First-principles data

A two-dimensional crystal of Mo2TeS3 in No. 8 (2 layers) was studied in PBE+D3(BJ), where its cleaving energy equals 0.6 J m⁻².
A sheet of InTe in R3m (3 layers) was studied in vdW-DF-cx, where its cleaving energy equals 0.3 J m⁻².